Calculated properties

1. Zn2MgTe3 (P3m1): PBE volume 31 Å³ per atom